## rhombohedral V$_3$PdN (space group R-3m), S substitutional on N, site fraction 1/7
WC results
density of states within about 0.4 eV of the Fermi energy: 1.027 states/eV per atom

## HfVAl2 (space group P4/mmm)
r2SCAN meta-GGA results
cell length a: 3.971 Å
c: 4.153 Å

## tetragonal Mo$_2$NiAl$_5$ (space group P4/mmm)
DFT-LDA results
density of states within about 0.4 eV of the Fermi energy: 0.672 states/eV per atom

## trigonal YSc$_2$S$_3$ (space group P-3m1), (11-20) facet, film 7.4 angstroms in thickness
HSE06 hybrid DFT results
density of states within about 0.2 eV of the Fermi energy: 0.377 states/eV per atom

## Pb2Sn2SeTe3 (space group P1), neutral Te vacancy (site 2 of 3), 32-atom cell
Hartree-Fock results
remark: doubtful
calculated max. energy gap near E$_F$: 3.094 eV
calculated energy of the lowest unoccupied state relative to the highest occupied state: 3.094 eV

## orthorhombic WSi$_2$C$_3$ (space group Imm2), (010) facet, film 9.6 angstroms in thickness
DFT (PBEsol) results
surface energy σ: 1.5 J/m²

## Sn3GeSi6 (space group Cm), P substituting for Si (site 3 of 6), 1 in 18
DFT-LDA results
remark: doubtful
M$_{tot}$ per cell: 0.133 Bohr magnetons
highest spin magnetic moment among all atomic sites: 0.030 Bohr magnetons

## orthorhombic Rb$_2$LiAs (space group Cmcm)
DFT (PBEsol) results
remark: without LO-TO splitting
top zone-centre optical mode: 469 cm⁻¹

## rhombohedral Ta$_4$GaTe$_3$SeS$_4$ (space group R3m)
HSE06 hybrid DFT results
mean atomic volume: 24 A^3/atom

## Cr2Pt6B, (111) film, about 14 Å thick (on the ordered crystal's own axes)
HSE12 results
work function: 5.6 eV

## orthorhombic Zr$_6$Al$_2$InN$_3$ (space group Cmcm)
HSEsol results
remark: doubtful: it includes the strain energy of another functional's geometry
ΔH$_{mix}$ relative to Zr$_2$InN (P63/mmc) and Zr$_2$AlN (P63/mmc): 5.530 meV atom⁻¹

## GaAl3As4 (space group P3m1), neutral Ga-on-As antisite (site 4 of 4), 32-atom cell
DFT-LDA results
highest spin magnetic moment among all atomic sites: 0.000 Bohr magnetons

## monoclinic La$_6$RhP$_2$S$_3$ (space group C2/m), neutral P-site vacancy, vs. pure elements, 36 atoms/cell
SevenNet-l3i5 (machine-learned potential) results
energy of formation: 3.5 eV

## tetragonal dihafnium silicide (Hf$_2$Si) (space group I4/mcm), Au substitutional on Si, site fraction 1/8
r2SCAN+D3(BJ)-ATM results
ΔE$_{sub}$: 1.9 eV

## rhombohedral Cd$_2$InSbO$_6$ (space group R3), neutral H at an interstitial site, vs. pure elements, 30 atoms/cell
r2SCAN meta-GGA results
energy of formation: 0.7 eV

## VTeSe4 (space group C2/m), sheet, 1 layer
rVV10 results
net magnetic moment μ: 0.2 μ_B/atom

## cubic MgMnRhPt (space group F-43m), (110) facet, film 8.6 angstroms in thickness
r2SCAN meta-GGA results
remark: doubtful: it includes the strain energy of another functional's geometry
surface energy σ: 1.8 J/m²

## cubic indium germanate (In$_2$Ge$_2$O$_7$) (space group Fd-3m), Co substitutional on In, site fraction 1/8
HSE06 hybrid DFT results
cell length a: 9.683 Å
average bond length at the dopant site (2 nearest neighbors): 1.981 Å
ΔV/V (per-atom volumes): -1.094 %

## rhombohedral Sc$_2$IrNi$_3$ (space group R-3m)
HSE06 hybrid DFT results
elastic stiffness coefficient c$_{33}$: 264.4 GPa
elastic stiffness coefficient c$_{44}$: 55.47 GPa
ν (Hill average): 0.344
speed of sound (longitudinal, polycrystalline): 5.305 km/s
aggregate shear-wave velocity V$_S$: 2.588 km/s
elastic Debye temperature θ$_D$: 357.6 K

## Ga2Al3PSb4 (space group C2)
r2SCAN meta-GGA results
conduction-band effective mass: 0.18 mₑ

## hexagonal ordered ScSe$_{0.5}$S$_{0.5}$ (space group P6$_3$/mmc), (11-20) facet, film 7.3 angstroms in thickness
r2SCAN meta-GGA results
work function: 3.1 eV

## HfZrN (space group P3m1), (11-20) surface, 14.5 Å film
DFT (PBEsol) results
density of states within about 0.2 eV of the Fermi energy: 0.791 states/eV per atom

## CaMgP2Se6 (space group R3)
rVV10 results
mean atomic volume: 26 A^3/atom

## orthorhombic Ta$_5$Mo (space group Cmmm)
DFT (PBEsol) results
minimum optical phonon frequency ω$_{min}$ at the Γ point (imaginary modes negative): 93.26 cm⁻¹

## orthorhombic V$_2$AuS$_4$ (space group Imm2)
r2SCAN meta-GGA results
cell length a: 3.204 Å
length of lattice vector b: 14.90 Å
c: 5.564 Å
density: 5.338 g/cm³
average nearest-neighbor distance: 2.319 Å
avg. distance from Au to its 2 NNs: 2.289 Å

## tetragonal ZrRhCuSi$_2$ (space group I-4m2), neutral Zr-on-Cu antisite defect, periodic cell with 25 atoms
rMS-RPBEl results
density of states within about 0.4 eV of the Fermi energy: 0.338 states/eV per atom

## tetragonal BaPtGe$_3$ (space group I4mm), Cu substitutional on Pt, site fraction 1/5
r2SCAN meta-GGA results
ΔE$_{sub}$: 1.6 eV

## triclinic In$_7$GaGeP$_7$ (space group P1), large pair separation
optB86b-vdW results
highest spin magnetic moment among all atomic sites: 0.001 Bohr magnetons

## Ti$_2$GaN MAX phase, Hg substitutional on Ga, site fraction 1/8
DFT-LDA results
remark: doubtful: it includes the strain energy of another functional's geometry
ΔE$_{sub}$: 0.8 eV

## Ta8V (space group I4/mmm), (110) surface, 13.8 Å film
r2SCAN+SOC results
work function: 4.8 eV

## monoclinic Zr$_2$TaTe$_6$ (space group C2/m), freestanding sheet, 2-layer-thick film
rev-vdW-DF2 results
density of states within about 0.2 eV of the Fermi energy: 0.485 states/eV per atom

## tetragonal dititanium carbide (Ti$_2$C) (space group I4$_1$/amd), Ge substitutional on C, site fraction 1/8
DFT-LDA results
remark: doubtful: it includes the strain energy of another functional's geometry
ΔE$_{sub}$: 3.2 eV